Computed values

When a Zn atom occupying a Ga lattice site (Zn_Ga) in GaBAs2 (space group No. 156) (sublattice concentration 1/9) is calculated with r2SCAN+D4 (remark: doubtful: it includes the strain energy of another functional's geometry), the substitution energy is 0.10 eV. When Hf5C4N (space group No. 12) is calculated with r²SCAN, the formation energy is -1.34 eV per atom. We ran rigid-ion Morse (force field) on Sr8Si3GeO16 (space group No. 1) and found that its volume is 14.9 Å³ per atom. We ran HSE06 on KGaPo2 (space group No. 140) and found that its calculated widest gap near the Fermi level is 1.042 eV and its calculated gap between filled and empty levels is 1.042 eV. We ran PBEsol on a thin (11-20)-oriented layer of ordered Cs1.5Rb1.5Bi (thickness t ≈ 10 Å) (remark: doubtful) and found that its work function is 2.42 eV. When the (100) face of ZrTaCoSi2 (space group No. 119) (5.7 Å thick film) is calculated with HSE12s (remark: doubtful: it includes the strain energy of another functional's geometry), the surface energy is 2.18 J/m². When a Sn atom occupying a Ga lattice site (Sn_Ga) in Nb10Ga6C (space group No. 162) (sublattice concentration 1/12) is calculated with SG4 (remark: doubtful: it includes the strain energy of another functional's geometry), the substitution energy is 0.42 eV. We ran r²SCAN on the (100) surface of Ag5Sn (space group Cmmm) (8.4 Å film) and found that its density of states within about 0.2 eV of the Fermi level is 0.277 states/eV per atom.